Within r2SCAN on HSE06 geometries, P on Si's site next to interstitial H in α-quartz SiO2 (P3221) (charge +1, spin 1/2, about C1 symmetry, nucleus: O with 1 P at 1.55 Å and 1 Si at 1.69 Å, 1.55 Å from the atom with the most spin) (remark: this charge is never the stable one; in a test radical the isotropic part was over 25% off the all-electron value) is found to have a ¹⁷O A_iso of -26.7 MHz and an axial component of the ¹⁷O hyperfine tensor, (A∥ − A_iso)/2 of -20.4 MHz.
Within DD-PBE0 on HSE06 geometries, a Hf vacancy in baddeleyite-type HfO₂ (charge +1, spin 1/2, about C1 symmetry, nucleus: O with 3 Hf at 2.04 to 2.10 Å, 2.82 Å from the atom with the most spin) (remark: a lower, rearranged state exists; the state is in doubt) is found to have a ¹⁷O A_iso of -4.27 MHz, an axial component of the ¹⁷O hyperfine tensor, (A∥ − A_iso)/2 of -2.48 MHz and a site spin magnetisation (Voronoi-cell integration) of 0.012 electrons.
Interstitial H next to interstitial O in monoclinic ZrO2 (P21/c) (charge 0, spin 1/2, about C1 symmetry, nucleus: O with 3 Zr at 2.04 to 2.13 Å, 2.38 Å from the atom with the most spin) was studied in HSE06 (remark: this charge is never the stable one), where its ¹⁷O A_iso equals -23.6 MHz, its axial component of the ¹⁷O hyperfine tensor, (A∥ − A_iso)/2 equals -12.2 MHz, its ¹⁷O nuclear quadrupole coupling e²Qq/h equals 0.90 MHz, its EFG asymmetry (V_xx − V_yy)/V_zz equals 0.54, its site spin magnetisation (Voronoi-cell integration) equals 0.069 electrons and its PAW-sphere s spin population of the atom equals 0.003 electrons.
Within HSE06, a pair made of interstitial H and a F-for-O substitution in sapphire (Al₂O₃) (charge +1, spin 1/2, about C1 symmetry, nucleus: O with 4 Al at 1.84 to 1.99 Å and 1 H at 2.04 Å, 2.04 Å from the atom with the most spin) (remark: this charge is never the stable one) is found to have a ¹⁷O A_iso of -41.4 MHz, an axial component of the ¹⁷O hyperfine tensor, (A∥ − A_iso)/2 of -9.46 MHz, a ¹⁷O nuclear quadrupole coupling e²Qq/h of 2.11 MHz, an EFG asymmetry (V_xx − V_yy)/V_zz of 0.66, a site spin magnetisation (Voronoi-cell integration) of 0.052 electrons and a PAW-sphere s spin population of the atom of 0.005 electrons.